{"compound": "Bi2NbZr", "space_group": "#99", "method": "r2SCAN+D4", "magnetic moment [μB/atom]": 0.00}
{"compound": "BiSm8", "space_group": "#139", "method": "r2SCAN+rVV10", "remark": "4f levels left out", "calculated band gap [eV]": 0.00}